Simulation summary

AsGe2NbTe5 (P3m1) by optB88-vdW -> N(E) within ~0.2 eV of E_F 0.555 states/eV per atom